Calculated properties

ZrMoN2 (P-6m2, No. 187), -0.5% equibiaxial strain in (0001) by r²SCAN => density of states within about 0.2 eV of the Fermi level 0.338 states/eV per atom, mean Fermi velocity 4.715 10⁵ m/s, energy relative to the unstrained cell 1.246 meV/atom, mean in-plane stress, positive in tension -2.994 GPa
rock-salt CeO, -1.5% equibiaxial strain in (111) by SevenNet-0 (machine-learned potential) => lowest optical phonon at the zone centre (negative if imaginary) 258.1 cm⁻¹
LaAsTe3 (P21/m, No. 11), uniaxial strain ε = +3% along [100] by LDA => volume 29.8 Å³ per atom
PbSnNF (Amm2) by rev-vdW-DF2 => hole mass (harmonic mean over directions) 0.716 m_e